Calculated properties

## Sb adatom defect on a suspended 1T-SnSe2 monolayer
r²SCAN+rVV10 with spin–orbit coupling results
remark: a shallow level, mostly set by the cell's size; depends on the cell's size; such values missed their lab check
transition level ε(0/1+) measured from the VBM: 0.74 eV
transition level ε(0/1+) measured down from the CBM: 0.34 eV
(+1/0) charge transition level relative to the vacuum level: -5.56 eV

## bare Ru(0001), inhibitor layer of ethanol (bound by EtOH → C2H5O* + ½ H2), 1.57 nm² cell, 0.6 molecules per nm²
r²SCAN+rVV10 results
E_vac − EF: 4.68 eV